Formula & System & Functional & Remark & Solute binding energy at the most stable site relative to a substitutional site in bulk Mo, negative if bound [eV] \\
\hline
S solute at the Σ13 (431)/[1̄11] symmetrical tilt grain boundary of bcc Mo & areal solute density 1/1.01 nm⁻² & DFT (r2SCAN) & this method missed its lab check & -2.10 \\